Calculated properties

trigonal NaSc(SO₄)₂ (space group P3) / r2SCAN+rVV10 / ρ 2.47 g/cc / cohesive energy per atom 5.03 eV per atom
ZnGeO₃ ilmenite / rev-vdW-DF2 / ρ 6.12 g/cc / E_compound − E_competing phases 16 meV per atom
ZrBrCl (space group P-3m1) / r2SCAN+rVV10 / ρ 4.94 g/cc / E_compound − E_competing phases 10 meV per atom / cohesive energy per atom 4.69 eV per atom
tetragonal SrZnPF (space group P4/nmm) / r2SCAN+rVV10 / ρ 4.71 g/cc / E_compound − E_competing phases -14 meV per atom / cohesive energy per atom 4.16 eV per atom
tetragonal LiMg₂Pt₂Sb₂ (space group P4̄m2) / DFT (r2SCAN) / ρ 8.80 g/cc / E_compound − E_competing phases 35 meV per atom / cohesive energy per atom 3.82 eV per atom / density of states at the Fermi level 0.20 per eV per atom
monoclinic CaTeI (space group P2₁/c) / r2SCAN+rVV10 / ρ 4.98 g/cc / E_compound − E_competing phases 101 meV per atom / cohesive energy per atom 3.52 eV per atom
layered LiTiO2 (space group R-3m) / DFT (r2SCAN) / ρ 3.95 g/cc / E_compound − E_competing phases 35 meV per atom / cohesive energy per atom 5.82 eV per atom / density of states at the Fermi level 0.27 per eV per atom [experimental value: LiTiO2 (Fm-3m): density 3.8 g/cm³ (powder, cubic, disordered Li and Ti)]
trigonal Ta₂WCN₂ (space group P3m1) / DFT (r2SCAN) / ρ 15.16 g/cc / E_compound − E_competing phases 80 meV per atom / cohesive energy per atom 7.73 eV per atom / density of states at the Fermi level 0.07 per eV per atom
rhombohedral RbUCl₆ (space group R3̄) / r2SCAN+rVV10 / ρ 3.82 g/cc / E_compound − E_competing phases -74 meV per atom / cohesive energy per atom 3.99 eV per atom
Li3NiCu2Al3 (space group P-62m) / DFT (PBE) / ρ 3.86 g/cc / E_compound − E_competing phases 79 meV per atom / cohesive energy per atom 3.23 eV per atom / density of states at the Fermi level 0.38 per eV per atom
tetragonal LiPbSb₂ (space group P4/nmm) / r2SCAN+rVV10 / ρ 7.29 g/cc / cohesive energy per atom 2.75 eV per atom / density of states at the Fermi level 0.386 per eV per atom
Ca2ZnGa3 (space group P6/mmm) / DFT (r2SCAN) / ρ 4.58 g/cc / E_compound − E_competing phases 21 meV per atom / cohesive energy per atom 2.88 eV per atom / density of states at the Fermi level 0.31 per eV per atom